First-principles data

* CuAuZr(100) surface [I4mm, #107], t_film = 8.5 Å: r2SCAN+SOC density of electronic states g(E) within roughly 0.2 eV on either side of the Fermi level 0.636 states/eV per atom
* Ti5In6 [Immm]: OFR2 (remark: doubtful: it includes the strain energy of another functional's geometry) ΔE_f -0.15 eV per atom
* Al₂NbHf₃C₂ [P3m1, #156]: PBEsol (remark: without LO-TO splitting) highest phonon wavenumber at q = 0 (without LO–TO splitting) 622 cm-1
* Pd₉Ti₂Ge [P4/mmm, #123], substitutional gold impurity at the palladium site (site 3 of 4), on 1 of 36 sublattice sites: PET-MAD-S 1.6 (machine-learned potential) substitutional energy 0.44 eV
* NiBa₂B₂O₆ [C2/m, #12]: r2SCAN (remark: doubtful) harmonic average of the effective mass of holes over crystal directions 2.992 m0
* ZnNi₂Co₃Si₉ [C2, #5], pair in the middle configuration: r2SCAN cell length a 5.351 Å, lattice constant b 26.86 Å, lattice parameter c 5.353 Å, closest separation of the Zn atom pair 3.778 Å
* Ag5Sn [Cmmm], (010) surface, 12.1 Å film: vdW-DF2 work function 4.68 eV
* Ga₂Al₃N₃As₂ [C2, #5]: r2SCAN cell volume per atom 14.8 Å³ per atom
* ordered Cd₀.₈Zn₀.₂O(112̄0) surface [R3m, #160], t_film = 5.2 Å: HISS E_vac − E_CBM 4.08 eV
* PdTa₅ [Cmmm, #65]: EAM (force field) cell volume per atom 17.9 Å³ per atom
* ordered ZrSe₀.₅Te₁.₅ [P3̄m1, #164]: LDA (remark: doubtful: it includes the strain energy of another functional's geometry) ΔE_f -0.97 eV per atom
* BaPdZn2 [Cmcm]: r2SCAN ΔE_f -0.47 eV per atom
* platinum, (111)-oriented slab, thickness t ≈ 9 Å: LDA work function 6.03 eV
* Sn₂Pb₃STe₄(112̄0) surface [R3m, #160], t_film = 8.9 Å: r2SCAN average nearest-neighbor distance ⟨d_NN⟩ 2.916 Å, extent of the slab's atomic coordinates along the surface normal 7.154 Å, shortest interatomic distance 2.634 Å
* NbAgSe₃(100) surface [Cmcm, #63], t_film = 3.5 Å: r2SCAN ionisation energy 6.01 eV
* Sc₈CN₃S₃ [R3̄m, #166], neutral sulfur-on-carbon antisite, 60 atoms per supercell: AM05 density of electronic states g(E) within roughly 0.4 eV on either side of the Fermi level 0.360 states/eV per atom
* MoMnAs, (110) film, about 8 Å thick (on the ordered crystal's own axes): PBEsol+DMFT calculated bandgap 0.00 eV
* CdHgZnS3 [Pmm2], neutral H interstitial, 24-atom cell, from the pure elements: r2SCAN+D4 (remark: doubtful: it includes the strain energy of another functional's geometry) defect formation energy 1.57 eV
* HfSn2S3Se3 [R3], sheet, 3 layers: r2SCAN+D3(BJ) cleavage energy 0.31 J/m²
* Al₂Y₆C(111) surface [Fm3̄m, #225], t_film = 5.5 Å: r2SCAN γ_surf 1.08 J/m²
* W₂Nb₂S₇Se [P1, #1]: rVV10 density of electronic states g(E) within roughly 0.4 eV on either side of the Fermi level 0.525 states/eV per atom
* SnZrS₃Se [C2/m, #12], substitutional indium impurity at the tin site (next to 4 S and 2 Se), on 1 of 4 sublattice sites: r2SCAN substitutional energy 0.30 eV
* pyrite-type GeN₂, substitutional tungsten impurity at the germanium site, on 1 of 8 sublattice sites: HSE06 calculated largest gap near E_F 1.206 eV, calculated gap between the highest occupied and lowest unoccupied levels 1.206 eV, total spin magnetic moment of the cell 2 Bohr magnetons, maximum local spin moment 1.113 Bohr magnetons
* GaB₃P₄ [Amm2, #38]: r2SCAN-L ΔE_f -0.15 eV per atom
* SnSc₂N [R3̄m, #166]: optB88-vdW density of electronic states g(E) within roughly 0.2 eV on either side of the Fermi level 0.289 states/eV per atom, average Fermi velocity 5.336 10⁵ m/s
* copper germanide(311) surface [Pm3̄m, #221], t_film = 11.0 Å: optPBE-vdW (remark: doubtful: it includes the strain energy of another functional's geometry) γ_surf 1.17 J/m²
* BeMgSe₂(112̄0) surface [P3m1, #156], t_film = 5.8 Å: PBE0@PBE E_vac − E_CBM 2.39 eV
* AgZnAlTe3 [P1]: PBEsol cell volume per atom 29.3 Å³ per atom
* FePt4Zn [P4/mmm], (110) surface, 3.9 Å film: r2SCAN (remark: doubtful: it includes the strain energy of another functional's geometry) γ_surf 2.06 J/m²
* Pt2Au [I4/mmm], (110) surface, 7.9 Å film: r2SCAN work function 5.57 eV
* GaAlZn₂Ag₂Te₆ [P1, #1]: HSE06 effective mass of electrons 0.13 m0
* TiMo3Al12 [Cm], Nb substituting for Mo (site 1 of 3), 1 in 6: r2SCAN substitutional energy -0.15 eV